compound	space group	theory	result
Li<sub>2</sub>IrGa	F-43m, #216	r2SCAN	Im ε<sub>inter</sub> at ħω = 3 eV 8.7; Im ε<sub>inter</sub> at ħω = 5 eV 3.3
Y2CoNi3P4	P-4m2	r2SCAN	mean Y Bader volume 13.9 Å^3; mean Co Bader volume 12.1 Å^3; mean Ni Bader volume 11.9 Å^3; mean P Bader volume 16.5 Å^3
CaYMo<sub>2</sub>O<sub>8</sub>	I-4, #82	HSE06	magnitude of the largest Mo magnetic moment within atomic spheres 0.45 μ_B
hexagonal perovskite Ba<sub>5</sub>Ta<sub>4</sub>O<sub>15</sub>	-	r2SCAN	m* of holes parallel to the (001) plane 2.6 mₑ; c-axis hole effective mass 8.8 mₑ
C<sub>14</sub>H<sub>14</sub>F<sub>6</sub>N<sub>2</sub>O<sub>6</sub>S<sub>2</sub>	P-1, #2	r2SCAN+rVV10	energy separation between the two highest valence bands 0.00 eV
K2GdIrO6	Fm-3m	r2SCAN	mean K Bader volume 17.4 Å^3; mean Gd Bader volume 14.2 Å^3; mean Ir Bader volume 9.9 Å^3; mean O Bader volume 14.0 Å^3
Tl<sub>4</sub>V<sub>3</sub>F<sub>10</sub>	I4/mmm, #139	HSE06	magnitude of the largest V magnetic moment within atomic spheres 2.28 μ_B
Pd<sub>7</sub>Cu<sub>3</sub>	C2/m, #12	r2SCAN	resistivity × MFP, worst axis 12.4 ×10⁻¹⁶ Ω m²
MgCoCl<sub>4</sub>	P2/m, #10	r2SCAN+U+rVV10 shifted to the HSE06 gap	refractive index for 589 nm light polarised parallel to the c-axis 1.78; refractive index n along [100] at λ = 589 nm 1.83; refractive index along the b axis at 589 nm 1.83
Y<sub>6</sub>AgS<sub>4</sub>	Cmcm, #63	r2SCAN	K<sub>0</sub> 84 GPa
CsCl-type YAu	-	r2SCAN	N(E<sub>F</sub>) with SOC 0.49 per eV per atom
Rb<sub>3</sub>CeAc<sub>2</sub>O<sub>6</sub>	C2/m, #12	r2SCAN+U	energy above the ground-state hull 4 meV atom⁻¹; volumetric mass density 6.35 g/cm3
Mg<sub>4</sub>IrPtSn<sub>2</sub>	P-6m2, #187	r2SCAN	K<sub>0</sub> 99 GPa
LiMn(HPO<sub>4</sub>)<sub>2</sub>	P2<sub>1</sub>2<sub>1</sub>2, #18	r2SCAN+U shifted to the HSE06 gap	direct absorption onset at α = 1 μm⁻¹ 3.20 eV; calculated absorption onset relative to the band gap 0.28 eV; direct absorption onset at α = 10 μm⁻¹ 3.26 eV; direct absorption coefficient at 589 nm 0.00 per μm; η<sub>max</sub> of an ideal 0.5 μm thick solar cell (direct transitions only) 2.5 %
rhombohedral Cu2KAsBr6	R-3, no. 148	r2SCAN+rVV10	electron effective mass in the ab plane 0.65 mₑ; electron effective mass along [001] 18 mₑ
BaRh5Sb3	Cmcm	r2SCAN	N(E<sub>F</sub>) with SOC 0.49 per eV per atom
Sr<sub>3</sub>ZnAl<sub>4</sub>	Pmmn, #59	r2SCAN	unscreened plasma energy of the conduction electrons 2.37 eV; smallest principal Drude plasma energy ħω_p 1.28 eV; lowest bulk plasmon energy 11.10 eV; percentage of solar radiation absorbed by an opaque slab 47 %; luminous transmittance of a 10 nm thick film 22 %; hyperbolic bandwidth 0.09 eV
Ra<sub>2</sub>CmF<sub>8</sub>	C2/m, #12	r2SCAN shifted to the HSE06 gap	calculated absorption onset relative to the band gap 0.17 eV; direct absorption onset at α = 10 μm⁻¹ 2.67 eV; direct absorption coefficient at 589 nm 0.00 per μm; η<sub>max</sub> of an ideal 0.5 μm thick solar cell (direct transitions only) 14.7 %
MgCdGe2As4	I-4	r2SCAN+rVV10	energy separation between the two highest valence bands 0.09 eV
SrMgIn2Ga2	P-3m1	r2SCAN	main component V<sub>zz</sub> of the EFG tensor at Sr -1.01 ×10²¹ V/m²; (V<sub>xx</sub> − V<sub>yy</sub>)/V<sub>zz</sub> at the Sr site 0.00; modulus of the strontium nuclear quadrupole coupling e²Qq/h 7.41 MHz; frequency of the uppermost Sr NQR line 1.24 MHz; main component V<sub>zz</sub> of the EFG tensor at Mg 0.08 ×10²¹ V/m²; (V<sub>xx</sub> − V<sub>yy</sub>)/V<sub>zz</sub> at the Mg site 0.00
Nb<sub>2</sub>PdTe<sub>5</sub>	C2/m, #12	r2SCAN+rVV10	N(E<sub>F</sub>) with SOC 0.35 per eV per atom
V<sub>5</sub>NiRu<sub>6</sub>	Immm, #71	r2SCAN	K<sub>0</sub> 253 GPa
Cu2GeO3	Imm2	r2SCAN	R(450 nm) 19 %; R(550 nm) 18 %; R(633 nm) 18 %; R(650 nm) 18 %
C<sub>12</sub>H<sub>7</sub>FO<sub>3</sub>	P-1, #2	r2SCAN+rVV10	energy above the ground-state hull 268 meV atom⁻¹; energy of cohesion 5.45 eV atom⁻¹; volumetric mass density 1.69 g/cm3